First-principles data

amorphous In-Zn oxide (In:Zn = 2:1), Zn atom (bonded to 5 O; 3.94 Å from the defect) at an O vacancy with one H 4.4 Å away (charge -1; as H on metal; the missing O was bonded to 2 In and 2 Zn; the metals nearest to the vacant site are In at 1.8 Å, In at 2.0 Å, Zn at 2.2 Å, Zn at 3.2 Å and In at 3.5 Å); LAK on r2SCAN geometries (remark: such values missed their lab check; a learned potential made the glass; the structure isn't a minimum in HSE06; it may ionize in a larger cell; metals trap two of the electrons, and in HSE06 such forms are almost never as stable as charge +1); ⁶⁷Zn quadrupole coupling C_Q (eQV_zz/h) -20.0 MHz
otherwise clean Si(001)-2×1, reaction GeCl3* → GeCl2* + Cl* (decomposition of an adsorbed fragment; the group's Cl moves to a surface Si atom that is two bonds from its site, and its Ge atom bonds to a surface Si atom that is two bonds from its site) at the two atoms of one dimer (Si-GeCl3 and Si-Cl), 2.36 nm² cell; r2SCAN+rVV10 (remark: the surface rearranged as it relaxed); TS distance between the Cl and Si atoms that become bonded 2.12 Å; TS distance between the Ge and Si atoms that become bonded 4.03 Å; R(Ge-Cl) in the transition-state geometry, bond broken 3.61 Å; lower bound on ν_imag at the transition state 69 cm⁻¹
CW (P-6m2, No. 187), V impurity, rich limits from the elemental reference phases or the onset of spontaneous vacancy formation, neglecting secondary compound phases; r2SCAN meta-GGA (remark: this method missed its lab check); equilibrium Ea for W-vacancy-assisted diffusion from the ground-state site, W-rich 10.01 eV; activation energy for W-vacancy-mediated diffusion at equilibrium under C-rich conditions, referenced to the most stable site 9.55 eV
AsGa (F-43m, No. 216), chromium on the gallium site at the undissociated screw dislocation, Burgers vector 1/2⟨110⟩, line along ⟨110⟩, core structure: glide set, reconstructed with a double period, one defect per 16.0 Å of line; HSE06 on r2SCAN geometries (remark: the same calculation in r2SCAN missed its lab check in Si); binding energy to the dislocation in charge state -1 (positive = attractive) 1.15 eV; binding energy to the dislocation in charge state 0 (positive = attractive) 0.92 eV
ordered AlSb0.5As0.5 (P-4m2, No. 115), interstitial Ru (Ru_i), alloy with ordered site occupancies; HSE06 hybrid DFT (remark: a lower state may be missing; this method missed its lab check); q_min (lowest stable charge state) 0.00 e
reaction Cu(P(CH3)3)(Cp)* → Cu(Cp)* + P(CH3)3* on Al/Cu-terminated η2-CuAl(001) (axes b < c < a); harmonic transition-state theory on RPBE//rev-vdW-DF2; log10 k_fwd (s⁻¹) at 200 °C 10.2; log10 k_fwd (s⁻¹) at 300 °C 10.6; log10 k_fwd (s⁻¹) at 400 °C 10.8; log10 of the reverse rate constant in s⁻¹ at 300 °C, per site at unit coverages 3.3; log10 of the reaction probability per gas-surface collision at 300 °C -4.9
monoclinic O2Zr (P2_1/c, No. 14), La–Ge defect pair (La_Zr–Ge_Zr), charge 0, spin 1/2, about C1 symmetry, nucleus: O with 1 Ge at 1.87 Å, 1 O at 2.15 Å, 1 Zr at 2.17 Å and 1 La at 2.52 Å, 2.15 Å from the atom with the most spin; DD-PBE0 on HSE06 geometries (remark: a lower, rearranged state exists); a_iso(¹⁷O) -58.4 MHz; ¹⁷O anisotropic HFCC A_aniso (A∥ = A_iso + 2A_aniso) -66.8 MHz; ¹⁷O nuclear quadrupole coupling e²Qq/h 7.20 MHz; local spin population from Voronoi analysis 0.409 electrons
Al3Os2 (I4/mmm, No. 139), freestanding 0.47-nm-diameter nanowire oriented along the [100] direction, 4 atoms per unit cell, composition Al2Os2; r2SCAN meta-GGA; fractional coordination loss 1 − ⟨Z⟩/Z_bulk of the ideal cut (neighbors within 3.2 Å) 50 %; fraction of undercoordinated atoms in the ideal bulk-cut structure 100 %
Ni at the Ru(0001)/Ta-terminated WC-type TaN(0001) coincidence interface, substitutional at the most loosely packed Ru site, 1.01 nm² per solute, 16:13 supercell matching, rotation 13.9°, in-plane strain in TaN of 2.2% and 2.2%; r2SCAN meta-GGA (remark: not checked against measurements; an idealized interface, with no sites tried inside the TaN); segregation energy relative to a substitutional site in bulk Ru (negative = favorable segregation) -0.28 eV
a-InZnO (In:Zn = 1:1), O atom (bonded to 1 In and 3 Zn; 2.62 Å from the defect) at interstitial H (charge +1; as a hydroxyl; nearest metals Zn at 2.5 Å, Zn at 2.5 Å, Zn at 2.5 Å, In at 2.7 Å and In at 2.8 Å); LAK on r2SCAN geometries (remark: such values missed their lab check; a learned potential made the glass; includes a lasting rearrangement of the glass); nuclear quadrupole coupling constant C_Q of ¹⁷O 2.17 MHz
HfZrO4 (Pc), Mg on Hf's site next to interstitial H, net spin 1 μB at charge -2 and 0 μB at charge -3; r2SCAN meta-GGA (remark: one charge is never the lowest (negative U); the pair isn't bound at some charges; one vibration describes it poorly; such barriers missed their lab check, and real ones can be far lower); height of the crossing point above the initial-state minimum in the configuration coordinate diagram, electron capture at q = -2 0.39 eV
α-Al2O3 (R-3c, No. 167), Si–Ge defect pair (Si_Al–Ge_Al), charge -1, spin 1/2, about C3 symmetry, nucleus: Ge with 3 O at 2.04 Å, part of the defect and with the most spin; DD-PBE0 on HSE06 geometries (remark: this charge is never the stable one; the isotropic part lacks core polarization); isotropic ⁷³Ge hyperfine constant 48.4 MHz; ⁷³Ge dipolar hyperfine constant T (A∥ = a_iso + 2T) -45.0 MHz